Simulation summary

According to DFT (r2SCAN), Nb$_\text{W}$ (next to 3 Ge and 7 Si) in W$_3$GeSi$_5$ in Fmm2, No. 42 (16.7% Nb-doped) has an average DOS within approximately ±0.4 eV of the Fermi level of 0.204 states/eV per atom.
At the MS-PBEl level, In$_\text{i}^{×}$ in In$_7$Sn$_2$ in P$\bar{3}$1m, No. 162 (27-atom supercell) shows an average DOS within approximately ±0.4 eV of the Fermi level of 0.464 states/eV per atom.
According to DFT (PBEsol), Fe$_\text{Ni}$ in L12 MnNi$_3$ in Pm$\bar{3}$m, No. 221 (1-in-24 replacement) has an average DOS within approximately ±0.4 eV of the Fermi level of 1.159 states/eV per atom, a spin polarization near E$_F$ of 17.11 %, a total spin moment m$_s$ of the cell of 38.22 μB and a maximum local spin moment of 3.052 μB.
At the DFT (PBEsol) level, S$_\text{O}$ in CaMn$_3$V$_4$O$_{12}$ in Im$\bar{3}$, No. 204 (1-in-24 replacement) shows an average DOS within approximately ±0.4 eV of the Fermi level of 0.503 states/eV per atom, a spin polarization near E$_F$ of 46.04 %, a total spin moment m$_s$ of the cell of 37.49 μB and a maximum local spin moment of 3.679 μB.
According to hybrid DFT (HSE06), V$_\text{Sn}^{×}$ (site 2 of 3) in AgSn$_5$ in Fmmm, No. 69 (24-atom supercell) has an average DOS within approximately ±0.4 eV of the Fermi level of 0.389 states/eV per atom.
At the DFT (PBEsol) level, V$_\text{Hg}^{×}$ in Hg$_2$NiTeO$_6$ in R$\bar{3}$, No. 148 (40-atom supercell) (remark: not the ground state; doubtful: the moment doesn't fit the electron count, so bands are partly filled on this k-mesh) shows an average DOS within approximately ±0.4 eV of the Fermi level of 0.451 states/eV per atom, a spin polarization near E$_F$ of -33.78 %, a total spin moment m$_s$ of the cell of 9.656 μB and a maximum local spin moment of 1.653 μB.
According to DFT (PBEsol), L12 TiPd$_3$ (remark: doubtful: the average over energy may be far from the value at the Fermi level itself, and can even change the other way) has an average DOS within approximately ±0.4 eV of the Fermi level of 0.841 states/eV per atom.
At the DFT (r2SCAN) level, V$_\text{C}^{×}$ in Y$_2$SnC in R$\bar{3}$m, No. 166 (28-atom supercell) shows an average DOS within approximately ±0.4 eV of the Fermi level of 0.361 states/eV per atom.
At the HSEsol level, La2AlSi in Pmc21 shows an average DOS within approximately ±0.4 eV of the Fermi level of 0.711 states/eV per atom.
At the HISS level, V$_\text{La}^{×}$ in LaZrGe in I4/mmm, No. 139 (30-atom supercell) shows an average DOS within approximately ±0.4 eV of the Fermi level of 0.889 states/eV per atom.
According to HSE12, H$_\text{i}^{×}$ in Ge$_7$Si$_4$C in Cm, No. 8 (36-atom supercell) has an average DOS within approximately ±0.4 eV of the Fermi level of 0.082 states/eV per atom.
According to TPSS, C substituting for N (site 4 of 7) in Hf4Zr2TiN7 in R3m (14.3% C) has an average DOS within approximately ±0.4 eV of the Fermi level of 0.309 states/eV per atom.
At the SOGGA11 level, CuAl7 in P4/mmm (remark: doubtful) shows an average DOS within approximately ±0.4 eV of the Fermi level of 0.349 states/eV per atom.
At the hybrid DFT (HSE06) level, VRh$_2$ in Pnma, No. 62 shows an average DOS within approximately ±0.4 eV of the Fermi level of 0.619 states/eV per atom.
According to DFT (r2SCAN), TiCoNiGa in F-43m has an average DOS within approximately ±0.4 eV of the Fermi level of 0.313 states/eV per atom, a spin polarization near E$_F$ of 34.45 % and a maximum local spin moment of 1.433 μB.
According to BEEF-vdW, V$_\text{In}^{×}$ in InBi$_3$Te$_4$ in I4/mmm, No. 139 (40-atom supercell) (remark: doubtful) has an average DOS within approximately ±0.4 eV of the Fermi level of 0.503 states/eV per atom.
According to DFT (LDA), S substituting for Bi in InBi in P4/nmm (1 in 16) has an average DOS within approximately ±0.4 eV of the Fermi level of 0.353 states/eV per atom.
At the SCAN+rVV10 level, TaTi$_2$Sn$_2$Se$_{10}$ in P3m1, No. 156 shows an average DOS within approximately ±0.4 eV of the Fermi level of 0.289 states/eV per atom.
According to DFT (PBEsol), V$_\text{Ti}^{×}$ (site 2 of 3) in Ti$_5$N$_2$ in P$\bar{1}$, No. 2 (28-atom supercell) has an average DOS within approximately ±0.4 eV of the Fermi level of 0.777 states/eV per atom.
At the DFT (r2SCAN) level, Al$_\text{Ge}^{×}$ in Ta$_6$AlGe in Pm$\bar{3}$, No. 200 (32-atom supercell) shows an average DOS within approximately ±0.4 eV of the Fermi level of 1.041 states/eV per atom.
According to DFT (r2SCAN), Ni$_\text{Cu}$ (next to 4 Al and 8 Cu) in Cu$_5$Al$_4$ in I4/mmm, No. 139 (1-in-15 replacement) has an average DOS within approximately ±0.4 eV of the Fermi level of 0.252 states/eV per atom.
According to DFT (r2SCAN), Co$_\text{Mo}^{×}$ in TaMoCo$_5$Al in Amm2, No. 38 (32-atom supercell) (remark: doubtful: the cells may be in different spin or electronic states, so their differences needn't come from the stated change) has an average DOS within approximately ±0.4 eV of the Fermi level of 0.697 states/eV per atom, a spin polarization near E$_F$ of -13.65 % and a total spin moment m$_s$ of the cell of 5.66 μB.
At the hybrid DFT (HSE06) level, Mg$_4$In$_2$N in I4$_1$/amd, No. 141 shows an average DOS within approximately ±0.4 eV of the Fermi level of 0.130 states/eV per atom.
According to v2-sregTM, Sr$_\text{Nb}$ in Nb$_3$Ir in Pm$\bar{3}$n, No. 223 (1-in-24 replacement) has an average DOS within approximately ±0.4 eV of the Fermi level of 0.738 states/eV per atom.